Calculated properties

cubic AsBaPt, at the r2SCAN equilibrium geometry / r²SCAN (remark: without dispersion, so weakly bound layers or chains may lie too far apart) / resistivity–mean free path product, constant-λ approximation: 69.4 ×10⁻¹⁶ Ω m²
substrate-free HfO2 film 6 cation layers thick, cut parallel to the (100) plane of the monoclinic P21/c crystal, with 2 adsorbed HCl per face in a 27 Å² surface unit cell / r2SCAN+rVV10 (remark: not checked against measurements; sensitive to the arrangement of H; the k-mesh can miss a band edge) / EA (bulk band edge, mean of both faces): 4.06 eV
the reaction CH3N(CH3)CHC* → N(CH3)2* + CHC* on Al/Ni-terminated NiAl(110) / rev-vdW-DF2 (remark: this method missed its lab check) / activation energy from the adsorbed reactant: 1.19 eV
clean W(110), reaction HfCp(NMe2)3 → Hf(C5H5)(NMe2)2* + NMe2* (HfCp(NMe2)3 = (cyclopentadienyl)tris(dimethylamido)hafnium) at a full inhibitor layer of butyl(dimethylamino)dimethylsilane (bound by SiMe2(nBu)(NMe2) → SiC8H20N* + ½ H2; 2.0 per nm²), supercell area of 1.48 nm² / rev-vdW-DF2//r2SCAN+rVV10 (remark: not checked against measurements; from a constrained structure, not a true saddle) / energy of the transition state with respect to the separated reactants: 3.69 eV / transition-state energy relative to the adsorbed state: 4.52 eV / TS energy on the inhibited surface relative to that on the uninhibited surface, each at its best site: 6.07 eV
As in place of one Al atom 2.4 Å below the Al(111) surface / rev-vdW-DF2 / height of As relative to the top atomic plane of the clean surface: -2.41 angstrom / As offset from the lattice site: 0.02 angstrom / minimum As–Al interatomic distance: 2.85 angstrom / Bader charge on As: -1.30 e / largest atomic displacement in the host lattice: 0.05 angstrom
clean Co(0001), Mo atom (in Cl2MoO; bonded to O and 2 Cl, and to 2 Co of the surface) of the adsorbed product of the step MoO2Cl2 → MoOCl2* + O*, surface coverage 1.19 nm⁻² / RPBE ΔSCF on r2SCAN+rVV10 geometries (remark: its lab check passed, but had no case like this; its calibration, in a metal, may not carry over; the product may have lower forms; about the mean of a spin-split line; less sure for a transition metal in a compound) / Mo 3d5/2 core-electron binding energy (CEBE) from EF on a scale anchored to one measured line: 228.85 eV
amorphous SiO2 with 4.1×10¹⁴ OH/cm², reaction O-H* + RuO4 → O-RuO3(OH)* at a full inhibitor layer of trimethoxy(phenyl)silane (bound by SiPh(OMe)3 + H* → SiC8H11O2* + CH4O; 2.1 per nm²), 1.45 nm² supercell, gas pressure 10 Pa / transition-state theory on optB88-vdW//r2SCAN+rVV10 (remark: not checked against measurements; one patch of a glass that a learned potential made; the slab has a lower form; with estimated vibrations) / base-10 logarithm of the unimolecular rate constant from the adsorbed state in s⁻¹ at 250 °C: -1.3
polar orthorhombic (Pca21) Hf0.5Zr0.5O2, (011) film at +3% biaxial strain, one quasi-random Hf16Zr16O64 cell, single domain, axis 1 the long one and 3 along the polarization as counted from fluorite / r²SCAN (remark: not checked against measurements) / elastic stiffness C11: 98 GPa / elastic stiffness C22: 339 GPa / elastic stiffness C33: 337 GPa / elastic stiffness C23: 91 GPa / elastic stiffness C13: -5 GPa / elastic stiffness C12: 32 GPa